Relaxed structures from a DFT study of a Si vacancy near the interface of Al2O3 on Si(001)

They can include metastable forms and reference structures, such as a clean host or a free molecule. Learned potentials proposed many of the starting structures, and made any amorphous part.

A periodic cell (Al108H8O186Si207, charge -1, net moment 1 μB), relaxed in HSE06:
509
Lattice="10.8885 10.8885 0 -10.8885 10.8885 0 0.0498 0.3116 31.9149" pbc="T T T"
O 1.369 4.203 0.048
O -6.83 7.119 0.114
O 4.112 7.09 0.205
Si 0.184 5.274 0.536
Si -5.757 5.956 0.549
Si -4.859 10.476 0.495
Si -2.413 13.534 0.538
Si 0.224 16.18 0.511
Si 5.085 5.838 0.621
Si 6.058 10.205 0.578
Si 8.347 13.418 0.552
Si 2.611 14.133 0.597
Si -0.247 0.388 0.675
Si 2.461 3.141 0.709
Si 3.047 8.218 0.731
Si -7.832 8.27 0.721
Si -3.138 8.813 0.656
Si -0.162 11.34 0.659
Si 7.711 8.405 0.969
Si 1.35 6.949 1.793
Si -4.072 7.02 1.846
Si 6.886 12.123 1.833
Si -3.978 12.301 1.8
Si 1.412 17.839 1.793
Si -1.369 4.144 1.881
Si 9.477 9.626 1.924
Si -1.387 9.749 1.897
Si 1.444 12.515 1.9
Si -1.356 15.195 1.891
Si 1.359 1.509 1.978
Si 3.986 4.295 1.985
Si 4.289 9.623 2.046
Si -6.563 9.713 1.987
Si 4.107 15.261 1.968
Si -4.166 17.49 2.281
Si 5.516 13.696 3.107
Si -5.358 13.806 3.097
Si -2.696 5.608 3.162
Si 0.028 8.341 3.162
Si -8.026 11.082 3.231
Si 2.844 11.086 3.189
Si 0.013 13.834 3.222
Si 0.078 19.195 3.184
Si -0.031 2.853 3.335
Si 2.659 5.675 3.326
Si -2.681 11.097 3.336
Si 2.724 16.567 3.318
Si -5.336 8.313 3.372
Si 8.215 10.989 3.38
Si 5.469 8.218 3.467
Si -4.074 15.517 4.191
Si -4.048 4.216 4.514
Si -1.338 6.985 4.55
Si 1.378 9.756 4.517
Si 1.345 4.258 4.645
Si -9.437 9.696 4.55
Si 4.151 12.443 4.582
Si -6.7 12.495 4.57
Si -1.327 12.519 4.615
Si 1.379 15.158 4.619
Si -1.286 17.887 4.593
Si -1.339 1.496 4.702
Si -6.764 6.992 4.665
Si 3.979 7.007 4.744
Si 6.855 9.629 4.724
Si -3.996 9.701 4.689
Si -2.717 14.053 5.746
Si 2.773 2.906 5.947
Si -5.388 5.578 5.933
Si 5.463 5.628 5.898
Si 0.032 11.108 5.923
Si 2.773 13.797 5.944
Si 0.086 0.137 5.962
Si -2.713 2.907 5.974
Si -0.001 5.642 5.972
Si -2.642 8.328 5.994
Si -8.107 8.378 5.982
Si 2.658 8.425 6.002
Si -5.382 11.119 5.963
Si 5.479 11.069 5.984
Si 0.059 16.549 5.968
Si -2.63 19.19 6.016
Si -4.011 12.583 7.207
Si 1.423 1.526 7.315
Si -1.346 4.271 7.33
Si 4.135 4.272 7.288
Si -4.034 6.954 7.311
Si 1.352 7.017 7.343
Si 6.831 6.956 7.312
Si -6.745 9.744 7.327
Si -1.288 9.735 7.306
Si 4.092 9.725 7.339
Si 9.613 9.697 7.34
Si 1.407 12.431 7.305
Si 6.837 12.432 7.349
Si 4.135 15.144 7.308
Si -1.338 15.202 7.285
Si 1.43 17.9 7.336
Si 2.777 5.644 8.648
Si -2.66 11.152 8.598
Si 0.02 13.802 8.642
Si 0.038 2.893 8.666
Si -2.684 5.625 8.705
Si -5.388 8.35 8.663
Si 5.48 8.344 8.668
Si 0.025 8.384 8.707
Si -8.121 11.065 8.697
Si 2.742 11.075 8.7
Si 8.241 11.069 8.682
Si -5.4 13.826 8.654
Si 5.473 13.804 8.691
Si -2.683 16.522 8.688
Si 2.797 16.517 8.674
Si 0.067 19.243 8.703
Si 1.411 4.271 9.999
Si -6.733 6.982 10.05
Si -1.333 7.025 10.04
Si 4.136 6.978 10.046
Si -4.004 9.748 9.975
Si 6.869 9.7 10.021
Si -6.748 12.443 10.004
Si -1.315 12.443 10.049
Si 4.115 12.435 10.028
Si -4.037 15.158 10.04
Si 1.4 15.158 9.999
Si -1.321 17.903 10.033
Si -1.309 1.541 10.073
Si -4.041 4.261 10.054
Si -9.481 9.709 10.078
Si 1.391 9.715 10.08
Si 0.051 5.652 11.344
Si -5.357 11.104 11.337
Si 5.524 11.098 11.348
Si 0.048 16.534 11.35
Si -2.705 2.894 11.425
Si 2.758 2.888 11.359
Si -5.347 5.647 11.431
Si 5.538 5.646 11.421
Si -8.114 8.326 11.406
Si 2.764 8.33 11.404
Si -2.68 8.383 11.408
Si 8.217 8.354 11.425
Si -2.709 13.784 11.414
Si 2.739 13.777 11.372
Si 0.039 0.172 11.46
Si 0.025 11.071 11.453
Si -6.69 9.72 12.65
Si -1.337 4.326 12.685
Si 4.19 9.717 12.658
Si -6.719 15.099 12.677
Si 4.163 15.102 12.679
Si -1.344 15.21 12.685
Si 1.418 1.553 12.787
Si -3.979 7.01 12.829
Si 1.388 6.964 12.763
Si -1.361 9.72 12.832
Si 9.531 9.714 12.835
Si -4.052 12.408 12.812
Si 1.403 12.442 12.796
Si 6.834 12.406 12.817
Si -3.98 17.882 12.837
Si 1.389 17.851 12.762
Si -0.039 2.972 14.038
Si 2.828 5.546 13.995
Si -8.016 11.023 14.041
Si 2.865 11.024 14.046
Si -0.05 13.86 14.045
Si 2.825 16.437 13.999
Si -0.003 8.306 14.146
Si 5.533 8.449 14.091
Si -5.358 8.451 14.091
Si 0 19.192 14.149
Si -2.601 5.607 14.204
Si -5.43 13.785 14.156
Si 5.455 13.786 14.156
Si -2.604 16.485 14.211
Si -2.737 11.069 14.256
Si 8.155 11.068 14.257
Si 4.165 6.988 15.249
Si 1.451 4.209 15.349
Si -6.726 6.99 15.251
Si -9.426 9.692 15.342
Si 1.457 9.691 15.344
Si 1.444 15.101 15.349
Si -1.382 1.681 15.501
Si -4.036 4.223 15.516
Si -6.779 12.391 15.545
Si 4.106 12.396 15.548
Si -1.389 12.568 15.506
Si -4.039 15.107 15.524
Si -1.277 6.967 15.665
Si -4.111 9.712 15.697
Si 6.778 9.714 15.698
Si -1.278 17.853 15.665
Si 0.473 0.62 16.38
Si 0.469 11.509 16.381
Si 2.161 2.302 16.556
Si -5.179 5.925 16.633
Si 5.709 5.927 16.637
Si 2.686 8.15 16.605
Si 2.153 13.195 16.555
Si 2.687 19.041 16.61
Si 0.529 5.82 16.748
Si 0.527 16.713 16.752
Si -2.903 8.128 17.009
Si 7.988 8.129 17.009
Si -2.928 13.627 17.044
Si 7.97 13.634 17.04
O 1.576 7.037 17.125
Si -5.287 11.341 17.084
Si 5.608 11.35 17.082
O 1.575 17.929 17.126
O -4.027 6.941 17.256
O -4.029 17.834 17.265
O -3.918 12.287 17.502
O 6.981 12.292 17.498
H 0.161 0.318 17.806
H 4.94 5.374 17.768
O -7.297 8.715 17.808
O 3.592 8.714 17.801
H 0.157 11.211 17.808
H 4.943 16.255 17.764
O 2.174 2.362 18.219
O 0.454 5.057 18.197
O 2.154 13.261 18.217
O 0.452 15.952 18.201
O -2.364 8.768 18.381
O 8.535 8.772 18.376
O -2.583 3.351 18.473
O -2.592 14.233 18.476
O -5.685 11.272 18.719
O 5.209 11.286 18.717
Al 1.054 3.626 19.249
O -9.416 10.035 19.293
O 1.47 10.039 19.289
Al -9.276 11.741 19.284
Al 1.602 11.747 19.279
Al 1.033 14.52 19.257
Al -3.864 11.771 19.408
Al 7.035 11.778 19.409
Al -7.154 8.25 19.462
Al 3.724 8.26 19.458
O 2.487 4.659 19.629
O -5.459 7.591 19.634
O 5.417 7.588 19.645
O -2.11 11.485 19.601
O 8.789 11.49 19.61
O 0.347 2.046 19.687
O 0.334 12.935 19.695
O 2.466 15.543 19.653
Al 1.149 6.041 19.763
O -5.495 15.584 19.836
O 5.361 15.591 19.842
Al 1.149 16.932 19.775
O -2.984 5.593 19.881
Al -2.25 9.622 19.932
Al 8.651 9.619 19.932
O -2.973 16.479 19.877
O 2.235 7.472 19.992
O 2.242 18.359 20.001
Al -4.648 6.124 20.087
O -0.209 7.196 20.101
Al -4.633 17.02 20.082
O -0.2 18.094 20.111
Al -3.223 3.757 20.16
Al -3.238 14.645 20.158
O -3.984 10.152 20.305
O 6.915 10.153 20.292
O -4.306 13.177 20.317
O 6.59 13.187 20.313
Al 0.843 8.776 20.355
Al -6.439 11.098 20.412
Al 4.443 11.121 20.403
Al 0.853 19.668 20.37
O -7.986 11.939 20.5
O 2.896 11.96 20.486
Al -1.044 1.577 20.641
Al 3.896 4.411 20.602
O 0.246 4.67 20.56
Al -1.064 12.467 20.638
Al 3.877 15.304 20.626
O 0.213 15.572 20.559
Al -1.772 6.609 20.723
O -6.601 9.403 20.685
O 4.284 9.423 20.666
Al -1.758 17.484 20.723
O -0.733 9.609 20.812
O -0.726 20.503 20.824
Al -4.865 8.711 20.973
Al 6.014 8.732 20.957
O -2.822 8.088 21.091
O -2.805 18.972 21.081
O -1.802 3.109 21.173
O -1.823 13.991 21.172
O -6.753 13.902 21.649
O 4.129 13.903 21.668
O -4.777 6.582 21.826
O 6.132 6.566 21.823
O -5.646 11.604 21.922
O 5.249 11.613 21.909
O -0.26 0.906 22.05
O 3.418 5.475 22.032
O 1.362 9.173 22.112
O -0.302 11.791 22.053
Al -8.09 12.784 22.06
Al 2.776 12.797 22.053
Al -5.03 13.371 22.078
Al 5.859 13.382 22.087
O -3.952 14.92 22.074
O 6.945 14.926 22.063
O 3.405 16.369 22.053
O 1.374 20.079 22.132
Al -0.435 4.404 22.15
O -1.792 5.667 22.247
Al -0.421 15.297 22.168
O -1.795 16.549 22.253
O 1.525 3.115 22.37
O 1.506 14.023 22.364
Al -0.26 10.006 22.524
Al -0.255 20.9 22.536
O -4.675 9.123 22.74
O 6.21 9.124 22.718
Al 4.673 6.437 22.775
Al 4.661 17.328 22.795
Al -2.693 8.417 22.902
Al 8.211 8.414 22.886
Al -4.216 10.914 22.919
Al 6.674 10.914 22.904
O -3.519 12.541 22.921
O 7.385 12.535 22.9
Al -2.554 3.102 22.982
Al 2.182 4.624 22.998
Al -2.556 13.992 22.982
Al 2.187 15.508 23.038
Al -3.671 5.55 23.127
O 0.727 5.581 23.055
Al -3.654 16.44 23.12
O 0.733 16.477 23.074
O 3.988 7.939 23.24
O -0.902 8.272 23.186
O -0.888 19.166 23.197
O -6.902 7.945 23.273
O -2.538 10.192 23.251
O 8.349 10.185 23.251
O -8.725 11.776 23.34
O 2.116 11.757 23.287
Al -8.457 8.747 23.426
Al 2.423 8.721 23.396
Al 0.421 1.764 23.537
O -0.808 3.137 23.453
Al 0.408 12.651 23.528
O -0.816 14.028 23.454
Al 0.009 6.959 23.948
O -3.243 7.13 23.981
O -5.587 13.6 23.987
O 5.359 13.627 24.007
O -5.396 16.432 24.017
O 5.494 16.427 24.019
Al 0.022 17.855 23.975
O -3.237 18.024 23.969
O -0.15 10.783 24.247
O -2.917 4.329 24.319
Al -5.907 9.162 24.287
Al 4.972 9.166 24.262
O -2.915 15.221 24.332
O -0.168 21.707 24.257
O 2.991 4.112 24.457
O -5.137 10.806 24.512
O 5.748 10.805 24.486
O 3.016 14.946 24.456
O 1.469 7.798 24.57
O 1.476 18.712 24.597
O 3.196 9.73 24.673
O -7.664 9.763 24.694
Al -6.132 15.068 24.729
Al -1.764 10.458 24.842
Al 9.108 10.463 24.847
Al 4.762 15.076 24.777
Al 2.143 11.288 25.049
Al -8.711 11.304 25.095
Al -5.783 12.291 25.109
Al 5.094 12.29 25.085
O 1.061 2.02 25.32
O 1.034 12.889 25.303
O -0.62 6.116 25.362
O -0.621 17.017 25.378
Al -2.016 5.046 25.609
O 5.689 8.276 25.639
O 3.45 12.385 25.566
Al -2.008 15.951 25.62
Al -3.513 7.661 25.678
Al 7.381 7.671 25.655
O -5.215 8.254 25.666
O -2.355 9.028 25.694
O 8.548 9.024 25.708
O -7.417 12.436 25.701
Al 2.342 3.118 25.87
Al 2.327 13.972 25.897
Al 1.993 8.399 26.198
O -2.336 11.473 26.188
O 8.512 11.462 26.2
Al 1.981 19.256 26.245
O -9.43 10.176 26.442
O 1.452 10.174 26.43
O -3.164 6.075 26.461
O -6.379 15.21 26.505
O 4.516 15.255 26.55
O 1.821 15.746 26.513
O -3.173 16.98 26.455
O 1.867 4.863 26.622
O 5.837 12.85 26.607
O -4.992 12.887 26.589
O -1.014 4.201 26.823
O 3.468 7.411 26.771
O 3.428 18.238 26.848
Al 0.284 5.712 26.926
O -1.01 15.138 26.875
Al 0.314 16.564 26.95
Al 3.422 5.682 27.097
O 0.794 7.481 27.175
Al -3.509 12.242 27.203
Al 7.327 12.224 27.216
Al 3.293 16.473 27.179
O 0.759 18.369 27.196
Al -5.751 8.052 27.438
Al 5.188 8.108 27.429
Al -2.654 9.731 27.36
Al 8.22 9.739 27.368
O 2.886 13.626 27.629
O -3.628 8.262 27.665
O 7.214 8.277 27.654
Al -10.469 10.835 27.741
Al 0.445 10.838 27.748
O -8.118 13.744 27.734
Al -6.142 13.734 27.703
Al 4.723 13.728 27.733
O -0.938 9.707 27.934
Al -1.221 2.954 28.003
Al -1.176 13.86 28.024
O -0.951 20.597 27.951
Al -3.273 6.573 28.187
O -3.822 10.864 28.226
O -2.891 13.518 28.198
O 7.958 13.515 28.18
Al -3.301 17.473 28.177
O -0.27 1.497 28.329
O -5.221 6.535 28.325
O 5.644 6.528 28.294
O 7.065 10.857 28.264
O -6.194 9.398 28.386
O 4.691 9.411 28.403
O -0.273 12.375 28.352
Al -0.24 8.119 28.471
Al -0.265 19.003 28.494
O -1.452 6.882 28.553
O -1.522 17.821 28.592
O 0.509 5.21 28.695
Al 1.909 4.177 28.819
O -6.444 12.217 28.79
O 0.538 16.226 28.785
O 3.334 5.247 28.871
O -9.087 10.933 28.936
O 1.831 10.969 28.927
O 4.483 12.22 28.945
Al 2.736 12.475 28.937
Al -8.172 12.412 28.956
O -5.277 14.647 28.988
O 5.617 14.658 28.99
O 3.281 16.117 29.005
Al -5.421 10.723 29.126
Al 5.473 10.704 29.199
O -2.912 5.2 29.295
O -2.938 16.093 29.282
Al 5.014 5.383 29.468
Al -3.591 14.504 29.542
Al 7.297 14.506 29.541
Al 5.015 16.268 29.461
Al -1.076 5.394 29.623
Al -1.12 16.329 29.62
O -0.987 3.486 29.689
O -0.913 14.418 29.688
Al 1.778 15.404 29.71
O 0.617 8.6 29.831
O 1.647 2.683 29.867
O 1.665 13.586 29.908
O 0.581 19.469 29.869
Al -0.028 2.054 30.173
Al -0.012 12.917 30.16
Al -9.481 9.935 30.376
Al 1.472 9.936 30.353
O -5.163 10.91 30.839
O 5.849 10.676 30.911
O -10.5 11.301 31.036
O 0.455 11.286 31.038
O -5.358 16.432 31.093
O 5.552 16.449 31.071
O -0.632 6.009 31.178
H -2.662 8.738 31.194
O 7.523 14.022 31.164
O -3.289 14.068 31.158
O -0.586 16.927 31.153
O -8.268 9.618 31.505
O 2.671 9.555 31.484
H 3.535 13.825 31.482
H -2.725 19.111 31.533
H -7.536 13.72 31.565
O 1.661 15.572 31.6
O -1.079 12.835 31.819
O -1.121 1.952 31.886
